compound, system, functional, remark, result
hydroxylated alpha-phase Al2O3 (0001) with 15.3 × 10¹⁴ bridging OH groups per cm², "N atom (in a molecule with no bond to the surface; bonded to 2 H and C; accepting an H bond from O) of intact adsorbed (3-aminopropyl)triethoxysilane, coverage 0.73 per nm²", HSE06 ΔSCF on r2SCAN+rVV10 geometries, "its lab check passed, but had no case like this", binding energy E_b of the nitrogen 1s level with respect to the vacuum level of the surface without adsorbates (calibrated to one measured line) 403.88 eV
reactant complex of the gas-phase abstraction Al(CH3CH(CH3)O)(CH3)2 + NH2 → Al(CH3CH(CH3)O)(CH2)(CH3) + NH3, doublet, ωB97M-V//ωB97X-D3(BJ), not checked against measurements, 298 K enthalpy referenced to the isolated reactants -119.4 kJ mol⁻¹